First-principles data

Compound	Symmetry	Method	Result	experimental value
RbAg2BiBr6	R3, #146	r2SCAN+rVV10	calculated least direct gap 2.38 eV; calculated band gap with spin-orbit coupling 1.68 eV	-
Sr3Ac2UN6	C2/m, #12	HSE06	calculated least direct gap 2.07 eV; calculated band gap with spin-orbit coupling 1.82 eV; calculated least direct gap with spin-orbit coupling 1.88 eV	-
Ag2SnTe2Se	Cmc21	HSE06	calculated least direct gap 0.54 eV; calculated band gap with spin-orbit coupling 0.37 eV; calculated least direct gap with spin-orbit coupling 0.37 eV	-
BiMg2MnO6	R3, #146	HSE06	calculated least direct gap 2.19 eV	-
Ac2CoRhO6	P2_1/c, #14	HSE06	calculated least direct gap 1.25 eV	-
NiFe2Cl8	C2/m, #12	HSE06	calculated least direct gap 3.34 eV	-
NaCaAlF6·H2O	C2/c, #15	HSE06	calculated least direct gap 9.08 eV; calculated band gap with spin-orbit coupling 9.08 eV	-
Ba2YbReO6	Fm-3m, #225	HSE06	calculated least direct gap 0.73 eV	-
CaSnO3	C2/c, #15	HSE06	calculated least direct gap 4.07 eV; calculated band gap with spin-orbit coupling 4.00 eV; calculated least direct gap with spin-orbit coupling 4.07 eV	CaSnO3 (perovskite, Pnma): optical gap = 4.44 eV
KLiZn2Br6	C2/c	HSE06	calculated least direct gap 4.67 eV; calculated band gap with spin-orbit coupling 4.55 eV; calculated least direct gap with spin-orbit coupling 4.55 eV	-
AuInTe2	Pccm, #49	HSE06	calculated least direct gap 1.49 eV; calculated band gap with spin-orbit coupling 0.82 eV; calculated least direct gap with spin-orbit coupling 1.25 eV	-
Co(OH)2	C2/m, #12	HSE06	calculated least direct gap 4.33 eV	-